Simulation summary

Compound	Space group	Case	Method	Remark	Result	measured
ScPd5Sb	P4/mmm	-	LAK	-	near-Fermi-level density of states (DOS, window half-width ≈ 0.2 eV) 0.211 states/eV per atom	-
Cs2InH4F	P4/mmm	-	mTASK	-	computed band gap 4.6 eV	-
Cu3Ag3In2	R-3m	-3% biaxial strain parallel to (10-10)	DFT-r2SCAN	-	volume 16 Å³ per atom	-
YAl3O6	R-3	-	LAK	-	formation energy -3.3 eV atom⁻¹	-
Pt5PbGe	P4/mmm	-	HSEsol	-	second-order elastic constant C33 302.6 GPa; second-order elastic constant C44 72.14 GPa; polycrystalline Poisson's ratio ν (Hill average) 0.350; vL (polycrystal) 4.161 km s⁻¹; transverse elastic wave velocity in the polycrystal 1.999 km s⁻¹; Debye temperature derived from elastic moduli 263.9 K	-
Lu2GaSi2	Immm	-	AM05	-	near-Fermi-level density of states (DOS, window half-width ≈ 0.2 eV) 0.412 states/eV per atom	-
MoPt3	Pm-3m	-1.5% biaxial strain parallel to (001)	AM05	doubtful	average Fermi velocity 2.871 10⁵ m/s; strain energy Es 5.836 meV atom⁻¹; average in-plane normal stress (+ tensile, − compressive) -4.741 GPa	-
Sn2ZrS3Te3	P3m1	+0.8% uniaxial deformation along [11-20]	DFT-HSE06	-	computed band gap 0.0 eV	-
TiCo5Pt4	P4/mmm	-	PET-OMat-S (machine-learned potential)	-	formation energy -0.1 eV atom⁻¹	-
AuNa2AsS4	Pmn2_1	-	PET-OMat-S (machine-learned potential)	-	formation energy -0.5 eV atom⁻¹	-
ScTaPt4Ga2	P-6m2	-	DFT-r2SCAN	-	volume 17 Å³ per atom	-
Sc5Pt4Sn	P4/mmm	+0.8% uniaxial deformation along [100]	DFT-r2SCAN	-	density ρ 9.875 g/cm3; mean NN distance 2.876 angstrom; first-shell Sc bond distance (max.) 3.296 angstrom	-
Ca2TiRh3	R-3m	+3.6% biaxial strain parallel to (11-20)	DFT-PBEsol	-	computed band gap 0.0 eV	-
Nb2Cu	I4/mcm	-	DFT-r2SCAN	-	volume 16 Å³ per atom	-
Ba3FeSn2O9	P-3m1	under 10 GPa	DFT-r2SCAN	-	magnetic moment 0.3 μB per atom	-
diindium selenide (In2Se)	P-3m1	-	WC	-	near-Fermi-level density of states (DOS, window half-width ≈ 0.2 eV) 0.303 states/eV per atom	-
wurtzite zinc(II) selenide	-	-2.25% uniaxial deformation along [1-100]	MGGAC	-	average electron effective mass 0.17 m_0	unstrained ZnSe (F-43m): electron mass = 0.16 m_e (zone-centre band edge, estimated for 0 K)
UPt2Sn	P6_3/mmc	-	WC	-	near-Fermi-level density of states (DOS, window half-width ≈ 0.2 eV) 1.607 states/eV per atom; degree of spin polarisation around EF 45.77 %; maximum local spin moment 1.235 Bohr magnetons	-
Cr2Mn4Al3	P-3m1	-	DFT-PBEsol	-	volume 11 Å³ per atom	-
Au2NbSe	R-3m	-	rVV10	doubtful: it includes the strain energy of another functional's geometry	formation energy 0.3 eV atom⁻¹	-
ZrMo3S2Te6	P3m1	-	DFT-HSE06	-	near-Fermi-level density of states (DOS, window half-width ≈ 0.4 eV) 0.223 states/eV per atom	-
Mg4CuPdGe2	P-6m2	+2% uniaxial strain along [1-100], other dimensions held	DFT-r2SCAN	-	near-Fermi-level density of states (DOS, window half-width ≈ 0.2 eV) 0.331 states/eV per atom; strain energy Es 2.386 meV atom⁻¹; uniaxial tensile stress (negative in compression) 2.331 GPa	-
ZrTi2PdSi4	Pm	+0.8% biaxial strain in the (010) plane	AM05	-	near-Fermi-level density of states (DOS, window half-width ≈ 0.2 eV) 0.464 states/eV per atom	-
Cd2NiO3	P-3m1	-	DFT-PBEsol	-	near-Fermi-level density of states (DOS, window half-width ≈ 0.2 eV) 0.163 states/eV per atom; maximum local spin moment 1.478 Bohr magnetons	-
CrAg3Te4	P-42m	-	DFT-r2SCAN	-	computed band gap 0.0 eV	-
Pb3CdSe2Te2	R-3m	+1.5% (11-20) biaxial strain, out-of-plane dimension fixed	B3PW91	-	computed Eg^dir 1.620 eV	-
In5BP6	C2/m	under 20 GPa	MS0	-	near-Fermi-level density of states (DOS, window half-width ≈ 0.4 eV) 0.300 states/eV per atom	-
IrNi4CuAl4	Cm	-	rSCAN	-	computed band gap 0.0 eV	-
carbon disulphide (CS2)	Pbcn	-	HSE06+D3	doubtful	average electron effective mass 1.52 m_0	-
Ti6NbAl5	P2/m	under 4 GPa	DFT-r2SCAN	-	near-Fermi-level density of states (DOS, window half-width ≈ 0.4 eV) 0.744 states/eV per atom	-
HfRu4Zn2Ge	P4/mmm	-	WC	-	near-Fermi-level density of states (DOS, window half-width ≈ 0.2 eV) 0.974 states/eV per atom	-
Sr2IrPt3Al4	P-4m2	-	DFT-HSE06	-	near-Fermi-level density of states (DOS, window half-width ≈ 0.2 eV) 0.318 states/eV per atom; Voigt–Reuss–Hill shear modulus 43.35 GPa; VRH Young's modulus 114.8 GPa; second-order elastic constant C11 163.2 GPa; second-order elastic constant C12 81.43 GPa; second-order elastic constant C13 86.14 GPa	-